Crystal & Symmetry & Functional & Result \\
\hline
ScRh3Al2 & P4/mmm & DFT-r2SCAN & unscreened Drude plasma frequency ħω_p 3.70 eV; minimum unscreened plasma energy over polarizations 3.19 eV; lowest bulk plasmon energy 16.96 eV; absorptance averaged over the solar spectrum in the opaque limit 46 %; light transmittance τ_v of a 10 nm layer 32 %; bandwidth of hyperbolic dispersion 0.00 eV \\
Sn2Rh3Y & P6/mmm & DFT-r2SCAN & unscreened Drude plasma frequency ħω_p 4.72 eV; minimum unscreened plasma energy over polarizations 2.26 eV; lowest bulk plasmon energy 14.54 eV; LSPR quality factor −ε′/ε″ (λ = 633 nm) 0.61; absorptance averaged over the solar spectrum in the opaque limit 40 %; light transmittance τ_v of a 10 nm layer 37 % \\
CrAl2S4 & Fd-3m & DFT-r2SCAN & unscreened Drude plasma frequency ħω_p 1.41 eV; lowest bulk plasmon energy 1.11 eV; transparency bandwidth above the plasmon resonance 0.00 eV; absorptance averaged over the solar spectrum in the opaque limit 77 %; light transmittance τ_v of a 10 nm layer 85 %; ⟨ε_2^inter⟩ (800–2500 nm) 3.2 \\
V4CN & P21/c & DFT-r2SCAN & unscreened Drude plasma frequency ħω_p 3.94 eV; minimum unscreened plasma energy over polarizations 3.75 eV; absorptance averaged over the solar spectrum in the opaque limit 42 %; light transmittance τ_v of a 10 nm layer 18 %; ⟨ε_2^inter⟩ (800–2500 nm) 37 \\
ZnY5S4 & I4/m & DFT-r2SCAN & unscreened Drude plasma frequency ħω_p 2.71 eV; lowest bulk plasmon energy 15.30 eV; LSPR quality factor −ε′/ε″ (λ = 633 nm) 0.39; absorptance averaged over the solar spectrum in the opaque limit 49 %; light transmittance τ_v of a 10 nm layer 46 %; bandwidth of hyperbolic dispersion 0.00 eV \\
Pt6La5Ca & Immm & DFT-r2SCAN & unscreened Drude plasma frequency ħω_p 4.47 eV; minimum unscreened plasma energy over polarizations 3.99 eV; lowest bulk plasmon energy 11.14 eV; absorptance averaged over the solar spectrum in the opaque limit 45 %; light transmittance τ_v of a 10 nm layer 28 %; bandwidth of hyperbolic dispersion 0.00 eV \\
LaNi4Ga6 & P-6m2 & DFT-r2SCAN & unscreened Drude plasma frequency ħω_p 4.64 eV; minimum unscreened plasma energy over polarizations 3.68 eV; lowest bulk plasmon energy 14.37 eV; LSPR quality factor −ε′/ε″ (λ = 633 nm) 0.51; absorptance averaged over the solar spectrum in the opaque limit 37 %; light transmittance τ_v of a 10 nm layer 29 % \\
TiZrLa & P4/nmm & DFT-r2SCAN & unscreened Drude plasma frequency ħω_p 3.55 eV; minimum unscreened plasma energy over polarizations 2.94 eV; lowest bulk plasmon energy 9.65 eV; LSPR quality factor −ε′/ε″ (λ = 633 nm) 0.44; absorptance averaged over the solar spectrum in the opaque limit 31 %; light transmittance τ_v of a 10 nm layer 18 % \\